compound, space group, theory, density of states within about 0.2 eV of the Fermi level [states/eV per atom]
V4W, R-3m, BLYP, 1.450